Relaxed structures from a DFT study of these cases, among others:
- the reaction HBr(g) → HBr(surface, split or whole) on initially bare 4H-SiC(11-20), after adsorbing 0.9 HBr per nm²
- the removal of one surface atom as SiBr(g) on initially bare 4H-SiC(11-20), after adsorbing 0.9 HBr per nm²
- the removal of one surface atom as Si(g) on bare 4H-SiC(11-20)
- the reaction HBr(g) → HBr(surface, split or whole) on initially bare 4H-SiC(11-20), after adsorbing 3.7 HBr per nm²
- the removal of one surface atom as SiBr(g) on initially bare 4H-SiC(11-20), after adsorbing 3.7 HBr per nm²
- the reaction HBr(g) → HBr(surface, split or whole) on initially bare 4H-SiC(11-20), after adsorbing 7.5 HBr per nm²
- the removal of one surface atom as SiBr(g) on initially bare 4H-SiC(11-20), after adsorbing 7.5 HBr per nm²
- the removal of one surface atom as SiBr4(g) on initially bare 4H-SiC(11-20), after adsorbing 7.5 HBr per nm²

They can include metastable forms and reference structures, such as a clean host or a free molecule. Learned potentials proposed many of the starting structures, and made any amorphous part.

The surface at one coverage (BrC56HSi56), relaxed in r2SCAN+rVV10 with the first 48 atoms held:
114
Lattice="10.6518 0 0 0 10.0683 0 0 0 29" pbc="T T F"
C 5.323 3.176 2
C 10.648 3.176 2
C 0.009 8.21 2
C 5.334 8.21 2
C 3.58 0.685 2.093
C 8.906 0.686 2.093
C 1.751 5.72 2.093
C 7.077 5.72 2.093
Si 0.177 4.915 2.233
Si 5.503 4.915 2.233
Si 5.154 9.95 2.233
Si 10.48 9.95 2.233
Si 3.742 2.418 2.278
Si 9.068 2.418 2.278
Si 1.589 7.452 2.278
Si 6.915 7.453 2.278
Si 2.654 0.008 3.533
Si 7.98 0.009 3.532
C 0.896 0.635 3.545
C 6.222 0.635 3.545
Si 0.884 2.519 3.497
Si 6.21 2.519 3.497
Si 2.677 5.043 3.533
Si 8.003 5.043 3.533
C 4.435 5.669 3.545
C 9.761 5.669 3.545
Si 4.447 7.553 3.497
Si 9.773 7.553 3.497
C 2.646 3.164 3.559
C 7.971 3.164 3.558
C 2.685 8.198 3.559
C 8.011 8.198 3.559
C 3.536 0.614 5.109
C 8.862 0.615 5.109
Si 3.553 2.506 5.117
Si 8.879 2.507 5.117
C 0.009 3.133 5.095
C 5.335 3.133 5.095
Si 0.018 5.021 5.114
Si 5.344 5.021 5.114
C 1.795 5.648 5.109
C 7.121 5.649 5.109
Si 1.778 7.54 5.117
Si 7.104 7.542 5.118
C 5.322 8.167 5.095
C 10.648 8.167 5.095
Si 5.313 10.055 5.114
Si 10.639 10.055 5.114
C 0.887 0.617 6.644
C 6.212 0.618 6.646
Si 0.884 2.512 6.642
Si 6.209 2.514 6.641
C 2.66 3.143 6.644
C 7.986 3.144 6.646
Si 2.671 5.032 6.645
Si 7.99 5.033 6.648
C 9.77 5.651 6.644
Si 4.449 7.541 6.644
Si 9.774 7.546 6.645
C 2.673 8.176 6.644
C 7.998 8.178 6.645
Si 2.663 10.061 6.643
Si 7.99 10.063 6.644
C 4.448 5.648 6.652
C 3.537 0.612 8.181
C 8.867 0.615 8.178
Si 3.55 2.502 8.168
Si 8.888 2.507 8.169
C 0.016 3.135 8.193
C 5.323 3.143 8.191
Si 0.016 5.026 8.176
Si 5.335 5.038 8.211
C 1.797 5.647 8.178
C 7.113 5.649 8.178
Si 1.781 7.538 8.173
Si 7.104 7.539 8.175
C 0.001 8.166 8.193
C 5.321 8.159 8.194
Si 5.311 10.044 8.171
Si 10.642 10.052 8.175
C 0.899 0.636 9.748
C 6.23 0.641 9.735
Si 6.228 2.517 9.717
C 2.657 3.168 9.73
C 7.973 3.168 9.726
C 9.742 5.669 9.735
C 2.689 8.195 9.732
C 8.018 8.199 9.724
Si 2.653 -0.001 9.754
Si 7.986 0.004 9.751
Si 0.888 2.52 9.79
Si 2.682 5.055 9.76
Si 7.977 5.055 9.763
C 4.446 5.646 9.781
Si 4.45 7.534 9.8
Si 9.774 7.552 9.79
Si 3.699 2.404 11.02
Si 9.077 2.42 10.999
Si 0.155 4.921 11.043
Si 6.95 7.445 11.031
Si 1.582 7.458 11.009
Si 5.166 9.931 11.034
Si 10.476 9.951 11.058
C 3.595 0.679 11.192
C 8.901 0.692 11.194
C 1.716 5.729 11.164
C 7.072 5.713 11.195
C 0 3.178 11.28
C 5.334 3.18 11.262
Si 5.393 5.051 11.33
C 0.003 8.217 11.29
C 5.362 8.213 11.263
H 5.832 2.765 12.147
Br 4.445 5.476 13.313

The surface at one coverage (Br4C56H4Si56), relaxed in r2SCAN+rVV10 with the first 48 atoms held:
120
Lattice="10.6518 0 0 0 10.0683 0 0 0 29" pbc="T T F"
C 5.323 3.176 2
C 10.648 3.176 2
C 0.009 8.21 2
C 5.334 8.21 2
C 3.58 0.685 2.093
C 8.906 0.686 2.093
C 1.751 5.72 2.093
C 7.077 5.72 2.093
Si 0.177 4.915 2.233
Si 5.503 4.915 2.233
Si 5.154 9.95 2.233
Si 10.48 9.95 2.233
Si 3.742 2.418 2.278
Si 9.068 2.418 2.278
Si 1.589 7.452 2.278
Si 6.915 7.453 2.278
Si 2.654 0.008 3.533
Si 7.98 0.009 3.532
C 0.896 0.635 3.545
C 6.222 0.635 3.545
Si 0.884 2.519 3.497
Si 6.21 2.519 3.497
Si 2.677 5.043 3.533
Si 8.003 5.043 3.533
C 4.435 5.669 3.545
C 9.761 5.669 3.545
Si 4.447 7.553 3.497
Si 9.773 7.553 3.497
C 2.646 3.164 3.559
C 7.971 3.164 3.558
C 2.685 8.198 3.559
C 8.011 8.198 3.559
C 3.536 0.614 5.109
C 8.862 0.615 5.109
Si 3.553 2.506 5.117
Si 8.879 2.507 5.117
C 0.009 3.133 5.095
C 5.335 3.133 5.095
Si 0.018 5.021 5.114
Si 5.344 5.021 5.114
C 1.795 5.648 5.109
C 7.121 5.649 5.109
Si 1.778 7.54 5.117
Si 7.104 7.542 5.118
C 5.322 8.167 5.095
C 10.648 8.167 5.095
Si 5.313 10.055 5.114
Si 10.639 10.055 5.114
Si 0.885 2.509 6.639
Si 6.211 2.509 6.639
C 2.66 3.143 6.643
C 7.986 3.143 6.644
Si 2.666 5.03 6.644
Si 7.992 5.03 6.644
Si 4.446 7.543 6.639
Si 9.772 7.543 6.639
C 2.671 8.177 6.644
C 7.997 8.177 6.644
Si 2.665 10.064 6.643
Si 7.991 10.065 6.644
C 0.886 0.614 6.651
C 6.213 0.615 6.651
C 4.445 5.648 6.651
C 9.771 5.649 6.651
C 3.548 0.613 8.17
C 8.874 0.613 8.171
Si 3.556 2.499 8.166
Si 8.882 2.499 8.166
C 0.003 3.137 8.19
C 5.329 3.137 8.19
Si 0.006 5.029 8.203
Si 5.332 5.029 8.204
C 1.784 5.647 8.171
C 7.109 5.647 8.17
Si 1.775 7.533 8.166
Si 7.101 7.534 8.166
C 0.002 8.171 8.189
C 5.328 8.171 8.19
Si -0.001 10.063 8.203
Si 5.326 10.063 8.204
Si 2.676 0.018 9.748
Si 0.902 2.5 9.721
Si 6.228 2.5 9.721
C 2.651 3.169 9.716
C 7.977 3.168 9.716
Si 7.981 5.052 9.749
Si 4.429 7.534 9.721
Si 9.755 7.534 9.72
C 2.68 8.202 9.716
C 8.006 8.203 9.716
Si 8.004 0.018 9.751
C 0.91 0.619 9.758
C 6.237 0.619 9.759
Si 2.653 5.052 9.751
C 4.42 5.653 9.759
C 9.747 5.653 9.758
Si 3.687 2.405 11.025
Si 9.014 2.404 11.027
Si 1.644 7.438 11.026
Si 6.97 7.439 11.025
C 3.628 0.686 11.146
C 7.029 5.721 11.146
C 8.954 0.685 11.153
C 5.324 3.193 11.238
C 10.65 3.193 11.239
C 1.703 5.719 11.153
C 0.007 8.227 11.239
C 5.333 8.227 11.239
Si 5.29 0.004 11.288
Si 10.618 0.004 11.289
Si 0.039 5.038 11.289
Si 5.367 5.038 11.288
H 0.491 2.807 12.138
H 5.816 2.806 12.138
H 4.841 7.84 12.138
H 10.166 7.841 12.138
Br 0.9 0.463 13.287
Br 6.193 0.466 13.299
Br 4.465 5.499 13.299
Br 9.756 5.499 13.286

The surface at one coverage (Br8C56H8Si56), relaxed in r2SCAN+rVV10 with the first 48 atoms held:
128
Lattice="10.6518 0 0 0 10.0683 0 0 0 29" pbc="T T F"
C 5.323 3.176 2
C 10.648 3.176 2
C 0.009 8.21 2
C 5.334 8.21 2
C 3.58 0.685 2.093
C 8.906 0.686 2.093
C 1.751 5.72 2.093
C 7.077 5.72 2.093
Si 0.177 4.915 2.233
Si 5.503 4.915 2.233
Si 5.154 9.95 2.233
Si 10.48 9.95 2.233
Si 3.742 2.418 2.278
Si 9.068 2.418 2.278
Si 1.589 7.452 2.278
Si 6.915 7.453 2.278
Si 2.654 0.008 3.533
Si 7.98 0.009 3.532
C 0.896 0.635 3.545
C 6.222 0.635 3.545
Si 0.884 2.519 3.497
Si 6.21 2.519 3.497
Si 2.677 5.043 3.533
Si 8.003 5.043 3.533
C 4.435 5.669 3.545
C 9.761 5.669 3.545
Si 4.447 7.553 3.497
Si 9.773 7.553 3.497
C 2.646 3.164 3.559
C 7.971 3.164 3.558
C 2.685 8.198 3.559
C 8.011 8.198 3.559
C 3.536 0.614 5.109
C 8.862 0.615 5.109
Si 3.553 2.506 5.117
Si 8.879 2.507 5.117
C 0.009 3.133 5.095
C 5.335 3.133 5.095
Si 0.018 5.021 5.114
Si 5.344 5.021 5.114
C 1.795 5.648 5.109
C 7.121 5.649 5.109
Si 1.778 7.54 5.117
Si 7.104 7.542 5.118
C 5.322 8.167 5.095
C 10.648 8.167 5.095
Si 5.313 10.055 5.114
Si 10.639 10.055 5.114
C 0.883 0.615 6.65
C 6.209 0.615 6.65
Si 0.886 2.51 6.635
Si 6.212 2.51 6.635
C 2.662 3.14 6.649
C 7.988 3.141 6.649
Si 2.671 5.027 6.641
Si 7.997 5.027 6.641
C 4.448 5.649 6.65
C 9.774 5.649 6.65
Si 4.445 7.544 6.635
Si 9.771 7.544 6.635
C 2.669 8.175 6.649
C 7.995 8.175 6.649
Si 2.66 10.061 6.641
Si 7.987 10.062 6.641
C 3.54 0.612 8.174
C 8.866 0.613 8.174
Si 3.554 2.502 8.186
Si 8.88 2.503 8.186
C 0.003 3.135 8.173
C 5.329 3.135 8.173
Si 0.019 5.022 8.194
Si 5.345 5.022 8.194
C 1.792 5.647 8.174
C 7.117 5.647 8.174
Si 1.777 7.537 8.186
Si 7.103 7.537 8.186
C 0.002 8.17 8.173
C 5.328 8.17 8.173
Si 5.312 10.056 8.194
Si 10.638 10.056 8.194
Si 0.892 2.506 9.708
Si 6.218 2.506 9.708
C 2.661 3.141 9.732
C 7.987 3.141 9.732
Si 2.692 5.019 9.699
Si 8.018 5.019 9.699
Si 4.44 7.54 9.708
Si 9.766 7.54 9.708
C 2.67 8.175 9.732
C 7.996 8.175 9.732
Si 2.639 10.053 9.699
Si 7.965 10.053 9.699
C 0.875 0.619 9.754
C 6.201 0.619 9.754
C 4.456 5.653 9.754
C 9.782 5.653 9.754
C 3.543 0.628 11.167
C 8.868 0.628 11.167
Si 3.576 2.479 11.233
Si 8.902 2.479 11.233
C 5.292 3.16 11.185
C 10.617 3.16 11.185
C 1.789 5.662 11.167
C 7.115 5.662 11.167
Si 1.755 7.513 11.233
Si 7.081 7.513 11.233
C 0.04 8.195 11.184
C 5.366 8.195 11.184
Si 0.075 4.996 11.254
Si 5.401 4.996 11.254
Si 5.256 10.031 11.254
Si 10.582 10.031 11.254
H 3.039 0.279 12.075
H 8.365 0.28 12.074
H 0.469 2.8 12.087
H 5.795 2.8 12.087
H 2.292 5.314 12.074
H 7.619 5.314 12.074
H 4.862 7.834 12.087
H 10.188 7.834 12.087
Br 2.745 2.985 13.247
Br 8.071 2.985 13.246
Br 2.587 8.019 13.246
Br 7.913 8.019 13.246
Br 0.418 0.51 13.377
Br 5.744 0.51 13.377
Br 4.913 5.543 13.377
Br 10.239 5.544 13.377

The surface at one coverage (Br12C56H12Si56), relaxed in r2SCAN+rVV10 with the first 48 atoms held:
136
Lattice="10.6518 0 0 0 10.0683 0 0 0 29" pbc="T T F"
C 5.323 3.176 2
C 10.648 3.176 2
C 0.009 8.21 2
C 5.334 8.21 2
C 3.58 0.685 2.093
C 8.906 0.686 2.093
C 1.751 5.72 2.093
C 7.077 5.72 2.093
Si 0.177 4.915 2.233
Si 5.503 4.915 2.233
Si 5.154 9.95 2.233
Si 10.48 9.95 2.233
Si 3.742 2.418 2.278
Si 9.068 2.418 2.278
Si 1.589 7.452 2.278
Si 6.915 7.453 2.278
Si 2.654 0.008 3.533
Si 7.98 0.009 3.532
C 0.896 0.635 3.545
C 6.222 0.635 3.545
Si 0.884 2.519 3.497
Si 6.21 2.519 3.497
Si 2.677 5.043 3.533
Si 8.003 5.043 3.533
C 4.435 5.669 3.545
C 9.761 5.669 3.545
Si 4.447 7.553 3.497
Si 9.773 7.553 3.497
C 2.646 3.164 3.559
C 7.971 3.164 3.558
C 2.685 8.198 3.559
C 8.011 8.198 3.559
C 3.536 0.614 5.109
C 8.862 0.615 5.109
Si 3.553 2.506 5.117
Si 8.879 2.507 5.117
C 0.009 3.133 5.095
C 5.335 3.133 5.095
Si 0.018 5.021 5.114
Si 5.344 5.021 5.114
C 1.795 5.648 5.109
C 7.121 5.649 5.109
Si 1.778 7.54 5.117
Si 7.104 7.542 5.118
C 5.322 8.167 5.095
C 10.648 8.167 5.095
Si 5.313 10.055 5.114
Si 10.639 10.055 5.114
Si 2.655 0.003 6.639
Si 7.983 0.002 6.635
C 0.882 0.612 6.617
C 6.208 0.614 6.614
Si 0.88 2.502 6.646
Si 6.205 2.503 6.646
Si 2.672 5.021 6.638
Si 7.999 5.02 6.639
C 4.445 5.654 6.642
C 9.771 5.653 6.648
Si 4.445 7.549 6.631
Si 9.772 7.548 6.632
C 2.662 3.135 6.675
C 7.988 3.135 6.673
C 2.668 8.179 6.654
C 7.995 8.178 6.652
Si 0.025 0.003 8.199
Si 5.349 0.009 8.193
C 3.576 0.615 8.193
C 8.904 0.611 8.188
Si 3.557 2.504 8.23
Si 8.884 2.499 8.225
C 10.649 3.148 8.193
C 5.322 3.152 8.192
Si 0.012 5.019 8.184
Si 5.337 5.023 8.174
C 1.789 5.643 8.175
C 7.117 5.639 8.176
Si 1.765 7.533 8.179
Si 7.089 7.529 8.174
C 0.002 8.17 8.166
C 5.327 8.174 8.164
C 0.93 0.669 9.614
C 6.253 0.676 9.604
Si 2.53 10.023 9.568
Si 7.849 10.016 9.553
Si 0.884 2.456 9.714
Si 6.208 2.462 9.714
Si 2.692 5.034 9.692
Si 8.02 5.025 9.696
C 4.452 5.671 9.721
C 9.78 5.659 9.746
Si 4.44 7.566 9.698
Si 9.76 7.555 9.695
C 2.662 8.181 9.747
C 7.983 8.171 9.733
C 7.988 3.143 9.805
C 2.66 3.151 9.812
H 0.173 9.24 11.049
H 5.544 9.271 10.967
C 5.305 3.199 11.226
C 10.633 3.17 11.23
Si 0.085 5.019 11.226
Si 5.401 5.046 11.196
C 1.795 5.682 11.169
C 7.123 5.67 11.172
Si 1.719 7.525 11.242
Si 7.057 7.518 11.24
C 0.019 8.165 11.17
C 5.37 8.205 11.159
Si 8.867 2.73 11.397
Si 3.545 2.767 11.415
Br 3.501 0.515 11.722
Br 8.821 0.469 11.662
H 0.477 2.813 12.137
H 5.792 2.871 12.147
H 7.617 5.337 12.086
H 2.321 5.375 12.069
H 10.155 7.963 12.107
H 4.843 8.076 12.1
H 7.143 2.377 13.069
C 8.08 2.94 13.121
C 2.81 3.103 13.137
H 1.953 2.421 13.212
H 2.385 4.101 13.235
Br 4.69 5.744 13.204
Br 10.135 5.52 13.347
Br 7.718 7.996 13.336
H 7.821 3.964 13.389
Br 2.277 8.078 13.36
Br 0.067 1.118 14.48
Si 8.795 2.198 14.7
Si 3.489 2.831 14.874
Br 3.542 0.67 15.342
Br 7.451 0.648 15.515
Br 5.449 3.56 15.58
Br 2.034 3.852 16.185
Br 8.993 3.744 16.263

The surface at one coverage (Br16C56H16Si56), relaxed in r2SCAN+rVV10 with the first 48 atoms held:
144
Lattice="10.6518 0 0 0 10.0683 0 0 0 29" pbc="T T F"
C 5.323 3.176 2
C 10.648 3.176 2
C 0.009 8.21 2
C 5.334 8.21 2
C 3.58 0.685 2.093
C 8.906 0.686 2.093
C 1.751 5.72 2.093
C 7.077 5.72 2.093
Si 0.177 4.915 2.233
Si 5.503 4.915 2.233
Si 5.154 9.95 2.233
Si 10.48 9.95 2.233
Si 3.742 2.418 2.278
Si 9.068 2.418 2.278
Si 1.589 7.452 2.278
Si 6.915 7.453 2.278
Si 2.654 0.008 3.533
Si 7.98 0.009 3.532
C 0.896 0.635 3.545
C 6.222 0.635 3.545
Si 0.884 2.519 3.497
Si 6.21 2.519 3.497
Si 2.677 5.043 3.533
Si 8.003 5.043 3.533
C 4.435 5.669 3.545
C 9.761 5.669 3.545
Si 4.447 7.553 3.497
Si 9.773 7.553 3.497
C 2.646 3.164 3.559
C 7.971 3.164 3.558
C 2.685 8.198 3.559
C 8.011 8.198 3.559
C 3.536 0.614 5.109
C 8.862 0.615 5.109
Si 3.553 2.506 5.117
Si 8.879 2.507 5.117
C 0.009 3.133 5.095
C 5.335 3.133 5.095
Si 0.018 5.021 5.114
Si 5.344 5.021 5.114
C 1.795 5.648 5.109
C 7.121 5.649 5.109
Si 1.778 7.54 5.117
Si 7.104 7.542 5.118
C 5.322 8.167 5.095
C 10.648 8.167 5.095
Si 5.313 10.055 5.114
Si 10.639 10.055 5.114
C 0.887 0.626 6.641
C 6.218 0.611 6.633
Si 0.874 2.513 6.648
Si 6.229 2.502 6.632
C 2.649 3.151 6.645
Si 2.667 5.034 6.642
C 4.446 5.648 6.637
Si 4.442 7.544 6.637
Si 9.769 7.54 6.636
C 2.67 8.176 6.633
C 7.992 8.166 6.635
Si 2.661 10.065 6.635
Si 7.993 10.058 6.636
C 8.005 3.138 6.682
Si 8.002 5.022 6.657
C 9.778 5.639 6.655
Si 3.58 2.513 8.142
C 0.01 8.18 8.147
C 3.557 0.634 8.151
C 8.873 0.612 8.154
C 5.343 3.135 8.153
Si 0.005 5.048 8.222
Si 5.348 5.012 8.162
C 7.111 5.635 8.218
C 1.776 5.661 8.196
Si 7.099 7.537 8.173
Si 1.773 7.565 8.169
C 5.324 8.162 8.184
Si 5.322 10.046 8.163
Si 10.649 10.052 8.175
Si 8.856 2.476 8.262
C 0.004 3.136 8.268
C 2.707 8.229 9.634
C 8.004 8.221 9.611
Si 2.687 0.009 9.692
Si 7.983 0.005 9.707
C 6.201 0.582 9.701
Si 1.019 2.38 9.664
C 2.742 3.143 9.743
Si 2.713 5.003 9.652
Si 8.025 5.004 9.732
C 4.425 5.653 9.651
C 9.739 5.741 9.722
Si 4.429 7.529 9.727
Si 9.78 7.684 9.746
C 0.897 0.526 9.762
Si 6.081 2.473 9.764
C 7.923 3.122 9.881
H 2.168 7.929 10.535
H 7.563 7.882 10.549
H 4.921 5.287 10.556
H 10.229 5.355 10.616
Si 3.986 2.523 11.103
C 8.883 0.553 11.153
C 3.626 0.689 11.163
Si 10.419 9.673 11.162
Si 5.299 9.986 11.19
C 5.14 8.159 11.366
Si 8.645 2.26 11.456
H 6.132 7.754 11.52
Br 1.845 5.805 11.592
Br 0.264 3.058 11.711
Br 7.147 5.596 11.713
H 3.092 0.452 12.088
H 3.929 6.774 12.495
H 3.319 8.388 12.541
C 4.254 7.82 12.575
C 3.886 3.404 12.792
H 2.897 3.879 12.815
H 4.584 4.251 12.778
C 0.428 9.479 12.949
H 1.154 8.666 13.034
Br 6.207 0.412 13.14
H 7.129 3.328 13.142
H 0.963 0.336 13.159
C 8.13 2.896 13.194
H 8.009 1.954 13.741
Br 9.999 5.717 13.728
H 9.186 0.025 13.778
H 9.393 8.373 13.793
C 9.93 9.314 13.972
Si 9.174 3.802 14.44
Si 4.585 7.648 14.438
Si 3.91 2.727 14.539
Br 2.967 0.748 14.591
Br 5.822 5.835 14.739
Br 0.162 2.419 14.895
Br 2.483 7.287 15.084
Br 5.76 2.486 15.685
Br 2.825 4.064 15.917
Si 10.003 9.332 15.9
Br 5.435 8.887 16.046
Br 8.396 4.217 16.462
Br 8.347 0.563 16.608
Br 9.471 7.354 16.718
Br 1.057 9.933 17.183
